{"compound": "c-In₂O₃", "system": "Mo-for-In substitution adjacent to a N-for-O substitution, C1-symmetric defect with net charge +2", "method": "DFT (r2SCAN)", "bond length N-Mo (at the defect) [Å]": 1.754, "net spin moment [μB]": 0}